Compound  Space group  Functional  Remark  Average volume per atom [Å3/atom]
Ti2TaIr  P4/mmm  DFT-PBEsol  -  15.6
Zr₃Sc₃Sn₂ intermetallic  Fmmm  DFT-r2SCAN  -  22.4
Hf₆Re₂WPt₃ intermetallic  Cmmm  DFT-PBEsol  -  17.5
francium mercury arsenide (Fr₄HgAs₂)  C2/m  DFT-HSE06  -  50.8
Sr2P  R-3m  r²SCAN+rVV10  -  42.2
Ta5Pt  C2/m  DFT-r2SCAN  -  17.5
Ti₃Br₅Cl  Cm  rev-vdW-DF2  doubtful: it relaxed to a cell whose proportions differ from the given one's by over 8%  22.0
ordered Sc₀.₂In₀.₆Ga₀.₂N  R3m  DFT-r2SCAN  -  14.5